Cu-site Mn in stannite HgCu2GeS4 (substituted fraction x = 1/8) was studied in r2SCAN+rVV10, where its substitution energy E_sub equals -0.24 eV.

S-site Bi in monoclinic LiSbS (space group P21/m, monoclinic) (substituted fraction x = 1/8) was studied in MACE-MPA-0 (machine-learned potential), where its substitution energy E_sub equals 2.43 eV.

Within HSE06, N-site C in tetragonal PtY2N2 (space group I4/mmm, tetragonal) (substituted fraction x = 1/10) is found to have a substitution energy E_sub of 3.28 eV.

Sn substituting for Sc in SrSc2O4 (space group Fd-3m) (1 in 8) was studied in LDA (remark: doubtful: it includes the strain energy of another functional's geometry), where its substitution energy E_sub equals 6.10 eV.

Ta-site Nb in orthorhombic NiPt2Ta (space group Pmmn, orthorhombic) (substituted fraction x = 1/8) was studied in PBEsol, where its substitution energy E_sub equals 0.19 eV.

Within r2SCAN, Fe substituting for Zr in ZrGeO4 (space group C2/c) (1 in 4) is found to have a substitution energy E_sub of 9.69 eV.

Cd-site Hg (next to 3 S and 1 Te) in trigonal Cd2MgSTe2 (space group P3m1, trigonal) (substituted fraction x = 1/8) was studied in PBEsol, where its substitution energy E_sub equals 0.77 eV.

Within PBEsol, Ru substituting for Ta in ZrTaN3 (space group Pnma) (1 in 8) is found to have a substitution energy E_sub of 4.98 eV.

Within r2SCAN+SOC, Pt-site Pd (next to 4 Mo and 8 W) in tetragonal Pt2Mo3W3 (space group P4mm, tetragonal) (substituted fraction x = 1/8) is found to have a substitution energy E_sub of 0.93 eV.

Within PBEsol, Ta-site Zr in trigonal WTaGe (space group P31m, trigonal) (substituted fraction x = 1/9) is found to have a substitution energy E_sub of -0.75 eV.

Within vdW-DF-cx, Se-site Te in orthorhombic MoW3S6Se2 (space group Imm2, orthorhombic) (substituted fraction x = 1/4) (remark: doubtful: it includes the strain energy of another functional's geometry) is found to have a substitution energy E_sub of 0.92 eV.

O-site N in tetragonal YLa2MgO (space group P4/mmm, tetragonal) (substituted fraction x = 1/6) was studied in r2SCAN, where its substitution energy E_sub equals 2.72 eV.

Within r2SCAN, a Cl substitutional (site 1 of 2) in graphite (carbon) (space group P63/mmc, hexagonal) (substituted fraction x = 1/48) (remark: doubtful: it includes the strain energy of another functional's geometry) is found to have a substitution energy E_sub of 10.24 eV.

S-site Cl (site 1 of 4) in monoclinic SnW3S4Se4 (space group Pm, monoclinic) (substituted fraction x = 1/8) was studied in rev-vdW-DF2 (remark: doubtful: it includes the strain energy of another functional's geometry), where its substitution energy E_sub equals 1.09 eV.

Within OFR2, Y-site In (17-fold site) in tetragonal YSi3 (space group I4/mmm, tetragonal) (substituted fraction x = 1/8) (remark: doubtful: it includes the strain energy of another functional's geometry) is found to have a substitution energy E_sub of 3.08 eV.

Within HSE06, Te-site I (2-fold site) in monoclinic Al5Sb3Te3 (space group Pm, monoclinic) (substituted fraction x = 1/9) (remark: doubtful: it includes the strain energy of another functional's geometry) is found to have a substitution energy E_sub of 0.89 eV.

Si-site Bi (5-fold site) in tetragonal CoGdSi3 (space group I4mm, tetragonal) (substituted fraction x = 1/15) was studied in HSE06 (remark: doubtful: it includes the strain energy of another functional's geometry), where its substitution energy E_sub equals 2.13 eV.

Within r2SCAN+D3(BJ), As-site Si (site 2 of 6) in monoclinic GaIn6PAs6 (space group Cm, monoclinic) (substituted fraction x = 1/18) (remark: doubtful: it includes the strain energy of another functional's geometry) is found to have a substitution energy E_sub of 1.74 eV.

Sn-site In in hexagonal SnNb4C2P (space group P-6m2, hexagonal) (substituted fraction x = 1/4) was studied in HSE06 (remark: doubtful: it includes the strain energy of another functional's geometry), where its substitution energy E_sub equals -0.12 eV.

Within OFR2, Sn-site Ga in tetragonal SnMg2SrSi (space group I4mm, tetragonal) (substituted fraction x = 1/5) (remark: doubtful: it includes the strain energy of another functional's geometry) is found to have a substitution energy E_sub of 0.11 eV.

Within r2SCAN, Co-site Rh (next to 8 Co, 2 Ta and 2 Ti) in monoclinic Pt2Co7TaTi2 (space group P2/m, monoclinic) (substituted fraction x = 1/14) is found to have a substitution energy E_sub of -0.73 eV.

O-site Se (4-fold site) in orthorhombic VBiMg2O6 (space group Cmcm, orthorhombic) (substituted fraction x = 1/24) was studied in PBEsol, where its substitution energy E_sub equals 3.97 eV.

Within PBEsol, Pt-site Au in rhombohedral NiPtHf2Si2 (space group R3m, rhombohedral) (substituted fraction x = 1/4) is found to have a substitution energy E_sub of 1.99 eV.

Zr-site Mo (8-fold site) in Mn5Si3-type Zr5Si3 (space group P63/mcm, hexagonal) (substituted fraction x = 1/20) was studied in MS-PBEl (remark: doubtful: it includes the strain energy of another functional's geometry), where its substitution energy E_sub equals 0.55 eV.